DFT results

ZrIrCu in Cmcm, (100) slab, thickness t = 4.2 Å by HSE06 hybrid DFT => density of states within about 0.2 eV of the Fermi level 0.454 states/eV per atom
Hf2Zr7 in P-62m by HSE12s => density of states within about 0.2 eV of the Fermi level 0.868 states/eV per atom
NbPd, (101)-oriented film, slab thickness ca. 9 Å, Miller indices {111} in the underlying cubic lattice, Ta substitution at the outermost Nb positions by r2SCAN meta-GGA => density of states within about 0.2 eV of the Fermi level 0.888 states/eV per atom
TaMoSi in Ima2, (010) slab, thickness t = 12.0 Å by BEEF-vdW => density of states within about 0.2 eV of the Fermi level 0.835 states/eV per atom
Ca2LaCu in P4mm by vdW-DF3-opt1 => density of states within about 0.2 eV of the Fermi level 1.277 states/eV per atom, mean Fermi velocity 2.151 10⁵ m/s
Hf3Pt2PdZnIn2 in Amm2 by vdW-DF-cx => density of states within about 0.2 eV of the Fermi level 0.315 states/eV per atom
Ta2AuAl in I4/mmm, (100) slab, thickness t = 9.7 Å by GGA-PBEsol => density of states within about 0.2 eV of the Fermi level 0.715 states/eV per atom
CrIr in P4/mmm, (110) slab, thickness t = 5.6 Å by r2SCAN meta-GGA (remark: doubtful: the cells may be in different spin or electronic states, so their differences needn't come from the stated change) => density of states within about 0.2 eV of the Fermi level 1.090 states/eV per atom
TiV in P4/nmm, (001) slab, thickness t = 19.3 Å by r²SCAN+D3(BJ) => density of states within about 0.2 eV of the Fermi level 1.510 states/eV per atom
Hf6InN in R-3 by HSE06 hybrid DFT => density of states within about 0.2 eV of the Fermi level 0.565 states/eV per atom
Mg5Rh6Cu in Immm, (001) slab, thickness t = 19.4 Å by WC => density of states within about 0.2 eV of the Fermi level 1.005 states/eV per atom
Mg4IrCu2 in R-3m, (0001) slab, thickness t = 7.0 Å by r²SCAN+SOC => density of states within about 0.2 eV of the Fermi level 0.584 states/eV per atom